First-principles data

the gas-phase dissociation V(OMe)⁺ → V + OCH3⁺ (rearranged) was studied in ωB97M-V//ωB97X-D3(BJ) (remark: not checked against measurements; a ground state's spin is unsure), where its ΔE_diss(0 K) equals 4.47 eV.
gaseous Pd(OH)⁺ (triplet, cation of: hydroxopalladium) was studied in ωB97X-D3(BJ), where its zero-point energy equals 0.307 eV.
Within HSE06 ΔSCF on r2SCAN+rVV10 geometries, a surface Al atom (bonded to 2 F and 3 O, and to Si of the adsorbate; 0.7 Å below the adsorbate-free surface's top heavy atom) beside reacted SiH2 (turned into FH2Si (with F from the slab, on Al)) on fluorinated α-Al2O3(0001), with 15.3 bridging F per nm² (coverage 0.73 per nm²) (remark: its lab check passed, but had no case like this; its calibration, in a metal, may not carry over; other products may be lower) is found to have a BE(Al 2p3/2) relative to E_vac of the surface prior to adsorption (single-line experimental calibration) of 80.97 eV.
the Ir adatom on Ir/Si-terminated MnP-type IrSi(010) (ideal cut) was studied in RPBE + transition-state theory with r2SCAN vibrations (remark: the same calculation in r2SCAN missed its lab check on pure metals' adatoms; the perfect crystal would probably distort at 0 K; a lower path may exist; this ideal face wouldn't be stable in equilibrium; the crystal distorts easily, so it may depend on the cell), where its log10 D_defect (cm²/s) at 300 °C, ⊥ [100] equals -19.9.
Within RPBE//rev-vdW-DF2, SiHI* → SiH* + I* on Co/Si-terminated CoSi(100) (remark: a bond is so stretched that an adsorbate may be little more than its pieces) is found to have an energy barrier for the surface reaction from the adsorbed initial state of 0.21 eV.
Within ωB97X-D3(BJ), gaseous Fe(O2CH)2⁻ (quartet, rearranged, anion of: bis(formato)iron) is found to have a Fe partial atomic charge (Hirshfeld) of 0.11 e and a Hirshfeld spin population on the Fe atom of 2.91.
the gas-phase reaction La(tBu)Cl2 → LaCl2 + tBu was studied in PBE0-D3(BJ), where its La-C bond distance to the departing ligand in the reactant complex equals 2.388 Å, its total Wiberg-Mayer bond index to the leaving ligand equals 0.80, its inverse compliance constant of the breaking bond equals 148 N/m, its atoms-in-molecules (AIM) charge on the leaving ligand in the reactant equals -0.48 e and its unrelaxed electronic dissociation energy equals 269 kJ mol⁻¹.
host-network oxygen near the interface of a-InGaZnO4 covered by a-SiO2 (2.2 Å into the amorphous InGaZnO4 from interface 2, total charge +1, reaction: O-H → H on another O, sought towards the channel's middle) was studied in r2SCAN (remark: one path at one site in one model; not checked against measurements), where its E_a (forward) equals 0.65 eV.
Within rev-vdW-DF2//r2SCAN+rVV10, Mo(NMe2)4 adsorbed on dried amorphous SiO2, with strained, exposed Si and 1.4 free OH per nm² (coverage 0.69 per nm², reacted: split into MoC6H18N3 (on O) and C2H6N (on Si), 1 Mo-N bond opened) (remark: the same calculation in r2SCAN+rVV10 missed its lab check; one small patch, and a learned potential made the glass; the surface is metastable, as it has a lower form; other products may be lower) is found to have an adsorption energy with surface reaction, referenced to the gas-phase molecule (exothermic negative) of -2.29 eV.
HfAg (P4/nmm) (r2SCAN structure) was studied in PBEsol, where its mean Fermi velocity v_F equals 5.37 ×10⁵ m/s.
Within r2SCAN ΔSCF on r2SCAN+rVV10 geometries, a surface Ru atom (bonded to 9 Ru, and to N of the adsorbate; 0.1 Å above the adsorbate-free surface's top heavy atom; one of 2 alike) beside reacted SiH(NMe2)3 (split into C6H18N3Si (on Ru) and H (on Ru)) on adsorbate-free Ru(0001) (at a coverage of 0.99/nm²) (remark: its lab check passed, but had no case like this; other products may be lower) is found to have a Ru 3d5/2 core-electron binding energy (CEBE) from E_F on a scale anchored to one measured line of 279.84 eV, a Ru 3d5/2 binding energy shift relative to the substrate peak of -0.15 eV, a Ru 3d5/2 CLS in the initial-state approximation, relative to the substrate peak of -0.13 eV and a ΔBE_final(Ru 3d5/2) vs. substrate peak of -0.02 eV.
a single Pt adatom at an A-type step on Pt(111) was studied in transition-state theory on RPBE with PBEsol's prefactor (remark: the same calculation in r2SCAN+rVV10 missed its lab check on barriers), where its rate constant k(25 °C) per path for descent of the step by hopping equals 1.8e+06 s⁻¹, its rate constant k(100 °C) per path for descent of the step by hopping equals 2.9e+07 s⁻¹, its rate constant k(250 °C) per path for descent of the step by hopping equals 6.8e+08 s⁻¹ and its rate constant k(400 °C) per path for descent of the step by hopping equals 3.9e+09 s⁻¹.
Within RPBE, an individual Rh adatom on Rh(111) with a 25% monolayer coverage of C (remark: not checked against measurements; the added element's arrangement is assumed) is found to have an E_a for hopping along the fast-diffusion direction of 1.343 eV.
Within PBE0-D3(BJ), the gas-phase reaction SnH2 → SnH + H is found to have a Sn-H bond distance to the departing ligand in the reactant complex of 1.774 Å, a total Wiberg-Mayer bond index to the leaving ligand of 0.97, an inverse compliance constant of the breaking bond of 176 N/m, an atoms-in-molecules (AIM) charge on the leaving ligand in the reactant of -0.42 e and an unrelaxed electronic dissociation energy of 269 kJ mol⁻¹.
Within optB88-vdW//rev-vdW-DF2, Al(N(CH3)2)2(dmap) adsorbed on Al/Ni-terminated NiAl(110) (dmap: 1-dimethylamino-2-propoxide) (remark: the same calculation in rev-vdW-DF2 missed its lab check) is found to have an adsorption energy E_ads (negative = bound) of -2.67 eV and a formation energy relative to Al(s), CH4(g), H2O(g), NH3(g) and H2(g) of 3.22 eV.
Within optB86b-vdW on r2SCAN geometries, a Ru_B center in TiB2 (titanium diboride) (#191) (element-rich limits at μ_i = μ_i(pure element) or where a vacancy formation energy reaches zero, other compounds neglected) (remark: not checked against measurements; may not be converged with the cell's size) is found to have a dissolution energy of Ru from bulk Ru (Ti-rich) of 5.69 eV and a dissolution energy of Ru from bulk Ru (B-rich) of 7.34 eV.
polar o-HfO2 with 6.25% of the cations replaced by Y and 1.56% of the O sites left vacant as compensation (stress-free, single Hf30Y2O63 special quasirandom structure, collective polarization reversal through the Pbcm intermediate with oxygen crossing the cation planes) was studied in PBEsol (remark: not checked against measurements), where its polarization reversal barrier equals 164.8 meV per formula unit, its ΔE between final and initial polarization states, E_final − E_initial, with dopants kept on their original sites equals 2.9 meV per formula unit and its P_s = ΔP/2 along the c axis equals 67.1 μC/cm2.
Within PBEsol ΔSCF on r2SCAN+rVV10 geometries, a C atom (bonded to 3 H and N; one of 6 alike) of intact adsorbed ZrCp(NMe2)3 on hydroxylated monoclinic HfO2(-111) surface (2.3 terminal OH/nm², 2.3 bridging OH/nm²) (at a coverage of 0.76/nm²) (remark: not checked against measurements) is found to have a C 1s core-level shift relative to C bonded to 3 H and N in gas-phase ZrCp(NMe2)3 of -0.13 eV.
the gas-phase reaction SiMe(NMe2)3 + HF → SiF(NMe2)3 + CH4 was studied in PBE0-D3(BJ), where its magnitude of the imaginary vibrational frequency at the first-order saddle point equals 879 1/cm, its internuclear distance of the partially broken F-H bond in the activated complex equals 1.185 Å, its internuclear distance of the partially broken Si-C bond in the activated complex equals 2.145 Å, its TS C-H bond distance (bond being made) equals 1.322 Å and its TS Si-F bond distance (bond being made) equals 2.072 Å.
Interstitial Na in β-Si3N4 (P63/m) (with the pure elements as reservoirs) was studied in rev-vdW-DF2 with HSE06 band edges (remark: a lower state may be missing; not checked against measurements), where its formation energy for E_F in the middle of the band gap equals 0.36 eV and its most stable charge state with the Fermi level at midgap equals 1 e.
Within ωB97M-V//ωB97X-D3(BJ), gaseous In(C5Me5)Me⁺ (cation of: methyl(pentamethylcyclopentadienyl)indium) is found to have a GS spin multiplicity of 1.
the gas-phase silylation reaction TaBr5 + SiH2Cl2 → Ta(SiHCl2)Br4 + HBr was studied in transition-state theory with Eckart tunneling on PW6B95-D3(BJ)//ωB97X-D3(BJ) (remark: not checked against measurements), where its log₁₀ of the second-order rate constant (cm³ molecule⁻¹ s⁻¹) in the infinite-pressure limit at 100 °C equals -32.7, its log₁₀ of the second-order rate constant (cm³ molecule⁻¹ s⁻¹) in the infinite-pressure limit at 200 °C equals -28.9, its log₁₀ of the second-order rate constant (cm³ molecule⁻¹ s⁻¹) in the infinite-pressure limit at 300 °C equals -26.4 and its log₁₀ of the second-order rate constant (cm³ molecule⁻¹ s⁻¹) in the infinite-pressure limit at 400 °C equals -24.6.
gaseous C5F9 (SMILES F[C]1C(F)(F)C(F)(F)C(F)(F)C1(F)F) was studied in ωB97M-V//ωB97X-D3(BJ) (remark: not checked against measurements), where its adiabatic electron affinity E_ea equals 3.15 eV.
the gas-phase reaction Fe(CO)4(NCMe) → Fe(CO)3(NCMe) + CO (NCMe: acetonitrile) was studied in ωB97M(2)//PBE0-D3(BJ) (remark: this method missed its lab check; far from the other functionals; a ground state's spin is unsure), where its bond strength as the dissociation enthalpy at T = 298 K equals 208.3 kJ mol⁻¹.
thermal ALD of Al3Ta on Al-terminated Al3Ta(110) from TaCp(CO)4, then Al(CH3)3, then H2 (doses: 10 Pa for 2 s then 100 Pa for 10 s then 100 Pa for 10 s, with 5 s purges) was studied in a mean-field microkinetic model on rev-vdW-DF2 (worse than guessing on published processes) (remark: this model missed its lab check; the model has no sink for the precursor's carbon, so any that stays limits growth; no growth of Al3Ta, with solid TaC favoured; that may be false, as this functional puts deposition too far uphill), where its net growth per cycle (GPC) of Al at 100 °C equals 0.00 atoms/nm², its net growth per cycle (GPC) of Ta at 100 °C equals 0.00 atoms/nm², its net growth per cycle (GPC) of Al at 200 °C equals 0.00 atoms/nm², its net growth per cycle (GPC) of Ta at 200 °C equals 0.00 atoms/nm², its net growth per cycle (GPC) of Al at 300 °C equals 0.00 atoms/nm² and its net growth per cycle (GPC) of Ta at 300 °C equals 0.00 atoms/nm².
Within ωB97M-V//PBE0-D3(BJ), the gas-phase reaction In(guan) → In + guan (guan: N,N'-diisopropyl-2-dimethylamidoguanidinato) (remark: not checked against measurements; unsure, as CCSD(T) disagrees; spin-orbit coupling is treated only roughly) is found to have a bond strength as the dissociation enthalpy at T = 298 K of 316.3 kJ mol⁻¹, a G(products) − G(reactants) at 298 K and 1 bar of 275 kJ mol⁻¹, a G(products) − G(reactants) at 500 K and 1 bar of 246 kJ mol⁻¹ and a G(products) − G(reactants) at 700 K and 1 bar of 217 kJ mol⁻¹.
interstitial O in amorphous In-Zn oxide (In:Zn = 2:1) (charge 0, as a peroxide ion, with O bonded to In at 2.20 Å, In at 2.26 Å, and O bonded to In at 2.18 Å, In at 2.26 Å, In at 2.31 Å) was studied in r2SCAN (remark: a learned potential made the glass), where its oxygen–oxygen bond length equals 1.464 Å, its ω_max of the defect (harmonic, host fixed) equals 928 1/cm and its average net Bader charge on that O equals -0.71 e.
Within optB88-vdW//r2SCAN+rVV10, the reaction OH* + AcOH → OAc* + H2O (AcOH = acetic acid) on Cu2O(100) with 5.6 bridging OH/nm² (model of native copper oxide) (A = 1.43 nm² per cell) (remark: not checked against measurements) is found to have an E(adsorbed products) − E(separated reactants) of -0.43 eV, a ΔE_rxn (separated reactants → separated products) of -0.15 eV and a gaseous product desorption energy of 0.29 eV.
the gas-phase reaction La(NEtMe)3 + H2O → La(NEtMe)2(OH) + HNEtMe was studied in ωB97M-V//PBE0-D3(BJ) (remark: not checked against measurements), where its ΔH(298 K) of reaction equals -77.2 kJ mol⁻¹, its G(products) − G(reactants) at 298 K and 1 bar equals -91 kJ mol⁻¹, its G(products) − G(reactants) at 500 K and 1 bar equals -102 kJ mol⁻¹ and its G(products) − G(reactants) at 700 K and 1 bar equals -113 kJ mol⁻¹.
Within ωB97M-V//ωB97X-D3(BJ), gaseous Rh(SiH3)(CO)2 (name: dicarbonyl(silyl)rhodium) is found to have a GS spin multiplicity of 1.
Within scalar-relativistic PBE0, the K–Mo pair (neutral atoms, isolated) (head-on approach along the lowest potential curve found, at the stated c.m. energy) (remark: not checked against measurements) is found to have a minimum interatomic separation R_min in a collision at 1000 eV of 0.564 Å and a minimum interatomic separation R_min in a collision at 3000 eV of 0.3861 Å.
Within r2SCAN+rVV10//rev-vdW-DF2, the elementary step NH3* + * → NH2* + H* on θ-CuAl2(001) with Al termination (remark: not checked against measurements) is found to have a reaction energy relative to isolated adsorbed species, without coadsorbate interactions of -0.56 eV.